## Al4 As1 P3 [P-43m, cubic], +1.5% (111) biaxial strain, out-of-plane dimension fixed
MACE-MPA-0 (machine-learned potential) results
ΔE vs. the undeformed cell: 6.664 meV per atom
average of the two in-plane principal stresses (tension taken as positive): 3.239 GPa

## Ga5P2As2Sb [R3m], -2.4% biaxial strain in the (10-10) plane, other dimensions held
PBE results
ΔE vs. the undeformed cell: 13.99 meV per atom
average of the two in-plane principal stresses (tension taken as positive): -4.041 GPa